First-principles data

Ge, Au(Ge), in its lowest form at each charge / HSE (remark: the spin is unsure) / formation energy change ΔE_form at the VBM for defect charge +1 and a -1.5% hydrostatic change in cell volume 25 meV / formation energy change ΔE_form at the VBM for defect charge +1 and a +1.5% hydrostatic change in cell volume -25 meV / change in defect formation energy at -2% biaxial strain in the (001) plane, most favorable orientation, charge state +1, Fermi level at the VBM -196 meV / change in defect formation energy at +2% biaxial strain in the (001) plane, most favorable orientation, charge state +1, Fermi level at the VBM -27 meV / formation energy at -1% strain under [110] uniaxial stress relative to the unstrained crystal, charge state +1, energetically most favourable orientation, Fermi level at the valence band maximum 3 meV / formation energy at +1% strain under [110] uniaxial stress relative to the unstrained crystal, charge state +1, energetically most favourable orientation, Fermi level at the valence band maximum -26 meV
rutile GeO2 (P42/mnm) with Ta on 2.08% of the Ge sites (7.5×10²⁰ cm⁻³), periodic array of neutral dopants, at the undoped r2SCAN lattice, no spin-orbit coupling / TASK on r2SCAN geometries (remark: the same calculation in HSE06 missed its lab check; other states lie between the host-like edges) / calculated Eg(doped) − Eg(undoped), taken between host-like band edges 0.112 eV
clean Ir(111), band of the rock of CH3 bonded to Ir (2 modes per cell) at the reacting site after the step SiMe3* → SiMe2* + Me* (earlier: SiMe3(NMe2) dissociates at its bond to NMe2), 1.0 nm² cell / rev-vdW-DF2 (remark: not checked against measurements; the product may have lower forms) / IR intensity per cell with the field normal to the surface 0.2 km/mol
H_i defect in amorphous In-Sc oxide, cation ratio In:Sc = 5:1 / HISS (remark: a learned potential made the glass; leaves out levels buried in the valence band) / standard deviation among sites of the filled Kohn-Sham level of hydrogen, charge state -1 0.25 eV
extra germanium atom in an interstitial position near the boundary between HfO2/SiO2 and the (001) face of Si0.75Ge0.25 strained to match silicon, 2.3 Å into the amorphous SiO2 from interface 4, the lower (001) face of Si0.75Ge0.25 against SiO2, bonded to 3 O at charge +2, bonded to 1 H + 1 O + 1 Si at charge 0 / TASK (remark: one site in one model; one charge is only metastable; the same calculation in HSE06 missed its lab check) / defect transition level (+2/+1) above EV of Si0.75Ge0.25 -0.53 eV
aqueous oxidation of Si(OSiH3)(OH)2-CH3 (low-k organosilicate cluster model) at its Si-C bond by HO2⁻, 3 further explicit waters, etchant at 1 mol/L, multistep oxidation / ωB97M-V/SMD//B3LYP-D4 (remark: this method missed its lab check; probably too high, as this functional overestimates saddles with a long O-O bond) / effective activation Gibbs energy at 25 °C (maximum rise above the lowest preceding minimum, reactants included) 130.4 kJ/mol / lg(k/s⁻¹) per bond from Eyring theory at 25 °C and c(etchant) = 1 mol/L -10.1 / Eyring log(k2/M⁻¹ s⁻¹) per bond at 25 °C and infinite dilution -8.1
(001)-oriented polar orthorhombic Hf0.5Zr0.5O2 (space group Pca2_1) between short-circuited oxygen-terminated RuO2(100) electrodes, 8 cation planes thick, ordered alloy, rutile RuO2 strained to fit the film, abrupt single-domain model, polarization counted from cubic fluorite, with 1/2 O added and 1/2 H added for each outermost cation at its top interface, polarized toward the top interface / PBEsol on r2SCAN+rVV10 geometries (remark: the same calculation in HSE06 missed its lab check; sensitive to spin) / EC − EF at the interface that the polarisation points away from 3.22 eV / electron injection barrier at the electrode to which the polarization points 3.35 eV / hole injection barrier at the electrode from which the polarization points away 0.87 eV / p-type SBH (polarization into the interface) 0.74 eV
interstitial H in amorphous In-Ga-Zn-O with an In:Ga:Zn atomic ratio of 3:2:1, mean over samples / r2SCAN + transition-state theory (remark: a learned potential made the glass; the activation energy is too high, to judge by measurements) / trap-limited defect diffusivity at 100 °C as log10(D in cm²/s), EF at the CBM, trapping in charge state -1 -16.3